DFT results

| Crystal | Symmetry | System | Method | Remark | Formation enthalpy [eV atom⁻¹] |
|---|---|---|---|---|---|
| orthorhombic AsSc5Se4 | Immm, No. 71 | - | AM05 | doubtful: it includes the strain energy of another functional's geometry | -1.60 |
| rhombohedral Cd2Hg2SSe3 | R3m, No. 160 | - | DFT-PBEsol | - | -0.38 |
| monoclinic I6Se2Sn5 | C2/m, No. 12 | - | DFT (LDA) | doubtful: it includes the strain energy of another functional's geometry | -0.76 |
| Y2AsSb | P3m1 | - | r2SCAN+rVV10 | doubtful: it includes the strain energy of another functional's geometry | -1.55 |
| orthorhombic MnO8Sn2Ta | Immm, No. 71 | - | hybrid DFT (HSE06) | - | -2.05 |
| cubic Pt7W | Fm-3m, No. 225 | - | DFT (r2SCAN) | - | -0.06 |
| orthorhombic AgAu4Cd2In6Y4Zn | Imm2, No. 44 | - | DFT-PBEsol | - | -0.50 |
| tetragonal In2PdRh | P4/mmm, No. 123 | starting from P4/mmm structure 1 | vdW-DF-cx | doubtful: it includes the strain energy of another functional's geometry | -0.46 |
| rhombohedral MoN3TaW | R3, No. 146 | - | DFT (r2SCAN) | - | -0.64 |
| monoclinic AgAuK2O2 | C2/m, No. 12 | - | DFT-PBEsol | - | -0.80 |
| monoclinic Al7Co2Mn2 | C2/m, No. 12 | - | PET-OMat-S (machine-learned potential) | - | -0.35 |
| monoclinic C4H9NO4Se | Pc, No. 7 | - | r2SCAN+D3(BJ) | - | -0.62 |
| Si2H2Cl4 | P21/c | - | PET-MAD-S 1.6 (machine-learned potential) | doubtful: it includes the strain energy of another functional's geometry | -0.86 |
| orthorhombic MgMn3Ni3Y5 | Imm2, No. 44 | - | optPBE-vdW | doubtful: it includes the strain energy of another functional's geometry | -0.01 |
| Ba2Zn2PBiO | Cm | - | DFT-PBEsol | - | -1.07 |
| triclinic C4H12F4O2Se2Sn2 | P-1, No. 2 | - | r2SCAN+D3(BJ) | - | -0.75 |
| trigonal In8P3Sb5 | P3m1, No. 156 | - | DFT-PBEsol | - | -0.06 |
| rhombohedral PbSSnTe | R3m, No. 160 | - | DFT-PBEsol | - | -0.39 |
| cubic Ba2IrS6Zn | Fm-3m, No. 225 | - | DFT-PBEsol | - | -0.87 |
| tetragonal Al2FeIr2MnNb2 | P-4m2, No. 115 | - | hybrid DFT (HSE06) | doubtful: the cell isn't fully relaxed | -0.47 |
| RbMgAs | P4/nmm | - | PET-OMAD-S (machine-learned potential) | - | -0.67 |
| monoclinic Ca2CdI2O2 | C2/m, No. 12 | - | PBEsol+D3(BJ) | - | -2.13 |
| orthorhombic Au3La4Li | Pmm2, No. 25 | - | hybrid DFT (HSE06) | doubtful: it includes the strain energy of another functional's geometry | -0.60 |
| monoclinic Fe2S3 | C2/m, No. 12 | - | DFT (LDA) | doubtful: it includes the strain energy of another functional's geometry | -0.51 |
| rhombohedral In4P4SeZn | R3m, No. 160 | - | DFT-PBEsol | - | -0.28 |
| rhombohedral HgInPTe | R3m, No. 160 | - | RPA@r2SCAN | - | -0.17 |
| orthorhombic AlSeZr3 | Cmcm, No. 63 | - | hybrid DFT (HSE06) | - | -0.79 |
| trigonal AsGa5InSb5 | P3m1, No. 156 | - | DFT (r2SCAN) | - | -0.26 |
| Ge5S2SeTe2 | R-3m | - | PET-MAD-S 1.6 (machine-learned potential) | - | -0.07 |
| triclinic Al2As2Ga3InSb4 | P1, No. 1 | P1 atomic arrangement with 36% mixed pairs | PET-MAD-S 1.6 (machine-learned potential) | - | -0.30 |
| KHgF3 | Pm-3m | - | DFT (LDA) | - | -2.04 |
| tetragonal Co2PtRh5 | I4/mmm, No. 139 | - | DFT (r2SCAN) | doubtful: it includes the strain energy of another functional's geometry | 0.00 |